DFT results

r2SCAN meta-GGA gives RuAl3Ge2 (Pbcn) a density of 5.56 g/cm3, an energy above the lowest-energy combination of other phases of 70 meV/atom, a cohesive energy (E_coh) of 4.47 eV atom⁻¹ and a density of states at the Fermi level of 0.23 per eV per atom.
r2SCAN meta-GGA predicts that the (100) surface of La3AlBr3 (Pm-3m) has a H₂ adsorption energy ΔE_ads in the molecular state from r2SCAN of -0.22 eV.
r2SCAN meta-GGA gives Ba₂Sc₄Os₂SnGe (No. 129) a density of 6.81 g/cm3, an energy above the lowest-energy combination of other phases of 50 meV/atom, a cohesive energy (E_coh) of 4.99 eV atom⁻¹ and a density of states at the Fermi level of 0.45 per eV per atom.
r2SCAN meta-GGA predicts that ZrNb7In20 (Cmcm) has a net magnetization of 0.00 μ_B/atom.
r2SCAN meta-GGA predicts that HfTi₃N₂ (No. 38) has a shear modulus μ of 113 GPa and a Young's modulus E of 287 GPa.
r²SCAN+rVV10, against HSE06's band edges gives interstitial H in HgBe4Te5 (I-4) a defect donor level below the conduction band edge of 1.70 eV, an acceptor transition level relative to the valence band maximum of 0.84 eV, a depth of the defect's deepest level from the nearer band edge of 0.84 eV and a formation energy of interstitial H⁺ with the Fermi level at the valence band maximum of 1.26 eV.
r²SCAN+rVV10 predicts that PbSn₃(SO₄)₄F₈ (No. 1) has a mean atomic volume of 12.1 Å3/atom.
r2SCAN meta-GGA predicts that Ta₈CoPt₇Ga₈ (No. 216) has a mean atomic volume of 17.8 Å3/atom.
r²SCAN+rVV10 gives CsHf₂ZrTiN₅ (No. 160) a mean atomic volume of 13.3 Å3/atom.
the study of a defect (r²SCAN+rVV10, against HSE06's band edges, with one trapped carrier's self-interaction removed) predicts that a B atom occupying a C lattice site (B_C) in alpha-Mg₂C₃ has a ΔHf of the defect at EF = E_VBM + Eg/2 in its most favorable growth limit of 0.41 eV.
r2SCAN meta-GGA predicts that Hf3AlC (Pm-3m) has a shear modulus μ of 80 GPa and a Young's modulus E of 206 GPa.
HSE06 hybrid DFT predicts that PbSnF₄ (No. 123) has a calculated energy band gap of 4.39 eV. As measured, PbSnF4 (fluorite, Fm-3m) has a band gap of 3.5 eV (quenched to room temperature).
r²SCAN+rVV10 predicts that ThMo6Se8 (R-3) has a formation energy per atom of -0.86 eV atom⁻¹.
r²SCAN+rVV10 gives NaLiZnSnS4 (I-4) a formation energy per atom of -0.97 eV atom⁻¹.
r2SCAN meta-GGA predicts that the (10-10) surface of Rb2SnSi3O9 (P63/m) has an ionization potential of 6.28 eV.
r2SCAN meta-GGA gives TaNi₂Cu (No. 12) a B0 of 212 GPa.
r2SCAN meta-GGA predicts that Ba₂NdBiO₆ (No. 14) (remark: 4f moments left out) has a net magnetization of 0.00 μ_B/atom.
r²SCAN+rVV10 gives Y₅As₄Te (No. 71) a density of 5.72 g/cm3, an energy above the lowest-energy combination of other phases of 16 meV/atom, a cohesive energy (E_coh) of 5.46 eV atom⁻¹ and a density of states at the Fermi level of 0.19 per eV per atom.
r2SCAN meta-GGA predicts that Ba₂HfNbC₂ON (No. 51) has a specific surface energy of the easiest face in its most favourable termination of 0.51 J/m^2.
r2SCAN meta-GGA predicts that the (001) face of Ti₃AlGeSi₄ (No. 36) has a surface energy of 1.64 J/m^2.
r2SCAN meta-GGA gives Ba₂Ta₂O₇ (No. 227) a shear modulus μ of 94 GPa and a Young's modulus E of 238 GPa.
HSE06+D3 predicts that Ge₃Se₅F₂ (No. 20) has a formation energy per atom of -0.82 eV atom⁻¹.
r2SCAN meta-GGA predicts that Ti₂AgN (No. 129) has a shear modulus μ of 83 GPa and a Young's modulus E of 210 GPa.
r2SCAN meta-GGA predicts that the (041) surface of KCu5Si3 (Cmcm) has a surface energy of 0.94 J/m^2.